formula	space group	theory	calculated energy gap [eV]
Be₅Te₃Se₂	I-4m2, No. 119	HSE06 hybrid DFT	2.67
InGa2As3	Cc	DD-RSH-CAM with spin-orbit coupling	1.04